Computed values

YCu2Ge2 (No. 139), (001) slab, top layer half a plane of Y, then Ge / r2SCAN meta-GGA / Δz of surface Y (positive away from the slab center): -0.47 Å
SrBi2O4 (C2/m), (100) surface, ending in Bi over 2 O / r²SCAN+rVV10 / Δz of surface Bi (positive away from the slab center): 0.01 Å
Ba5LaO6 (C2/m), (10-1) surface, ending in O over Ba5LaO4 / r2SCAN meta-GGA / Δz of surface O (positive away from the slab center): -0.36 Å
V3C2 (No. 167), (10-10) slab, top layer half a plane of V3C2, then V3C2 / r2SCAN meta-GGA / Δz of surface V (positive away from the slab center): -0.19 Å
NbSiP (No. 129), (100) slab, top layer half a plane of NbSiP, then NbSiP / r2SCAN meta-GGA / Δz of surface Si (positive away from the slab center): 0.04 Å / Δz of surface Nb (positive away from the slab center): -0.20 Å / Δz of surface P (positive away from the slab center): -0.25 Å
B20 PtAl (No. 198), (110) slab, top layer Al, then PtAl / r2SCAN meta-GGA / Δz of surface Al (positive away from the slab center): -0.20 Å
ZnMn2F6 (No. 136), (001) slab, top layer half a plane of ZnF2, then MnF2 / r²SCAN+U / Δz of surface Zn (positive away from the slab center): -0.31 Å / Δz of surface F (positive away from the slab center): -0.05 Å
NiPt3B2 (No. 12), (20-1) slab, top layer Pt, then PtB / r2SCAN meta-GGA / Δz of surface Pt (positive away from the slab center): -0.17 Å
CdIn4P4Se (R3m), (11-20) surface, ending in CdIn4P4Se over CdIn4P4Se / r²SCAN+rVV10 / Δz of surface P (positive away from the slab center): 0.21 Å / Δz of surface In (positive away from the slab center): -0.47 Å / Δz of surface Cd (positive away from the slab center): -0.33 Å / Δz of surface Se (positive away from the slab center): 0.33 Å
Cu3FeS4 (No. 121), (001) slab, top layer half a plane of Cu, then 2 S / r2SCAN meta-GGA / Δz of surface Cu (positive away from the slab center): -2.00 Å
SrIrO4 (C2/c), (001) surface, ending in O over O and SrIr / r2SCAN meta-GGA / Δz of surface O (positive away from the slab center): 0.37 Å
Y6Ru2In (No. 71), (011) slab, top layer half a plane of In, then Y / r2SCAN meta-GGA / Δz of surface In (positive away from the slab center): -0.32 Å
CaGa2Al2 (No. 139), (001) slab, top layer half a plane of Ca, then Ga / r2SCAN meta-GGA / Δz of surface Ca (positive away from the slab center): -0.14 Å
KGdMo2O8 (P-1), (001) surface, ending in K over O / r2SCAN meta-GGA / Δz of surface K (positive away from the slab center): -0.18 Å
Magnéli phase Ti8O15, (1-20) slab, top layer half a plane of O, then O, O, half a plane of O and 2 O / r²SCAN+U / Δz of surface O (positive away from the slab center): -0.16 Å
CsCl-type IrAl, (111) slab, top layer half a plane of Ir, then Al / r2SCAN meta-GGA / Δz of surface Ir (positive away from the slab center): -0.29 Å
BaSnO2 (No. 14), (001) slab, top layer O, then Ba2Sn2O2 / r2SCAN meta-GGA / Δz of surface O (positive away from the slab center): -0.27 Å
B2 LaHg, (110) slab, top layer LaHg, then LaHg / r2SCAN meta-GGA / Δz of surface La (positive away from the slab center): 0.04 Å / Δz of surface Hg (positive away from the slab center): -0.19 Å
AgCr2Te4 (No. 227), (111) slab, top layer half a plane of Cr, then Ag / r²SCAN+rVV10 / Δz of surface Cr (positive away from the slab center): -0.36 Å
Sr3Pd2Sn4 (No. 12), (010) slab, top layer Sr3Pd2Sn4, then Sr3Pd2Sn4 / r2SCAN meta-GGA / Δz of surface Sr (positive away from the slab center): -0.04 Å / Δz of surface Pd (positive away from the slab center): -0.35 Å
Sr5Mn2N6 (No. 15), (11-1) slab, top layer Sr (out of SrN), then N (out of SrN) and Sr / r2SCAN meta-GGA / Δz of surface Sr (positive away from the slab center): 0.07 Å
rossite CaV2O6·4H2O, (011) slab, top layer H, then H (out of OH), OH2 (out of O2H2), O (out of O2H2), H, O (out of OH), OH and Ca / r2SCAN meta-GGA / Δz of surface H (positive away from the slab center): -0.33 Å
cubic lanthanum oxide (No. 206), (201) slab, top layer O (out of 3 O), then La, La, 2 O, 2 O (out of 3 O) and O / r2SCAN meta-GGA / Δz of surface O (positive away from the slab center): -0.19 Å
calcium tantalum oxynitride (No. 26), (110) slab, top layer O (out of Ca2ON), then Ta, ON, Ca2N (out of Ca2ON) and O / r2SCAN meta-GGA / Δz of surface O (positive away from the slab center): 0.27 Å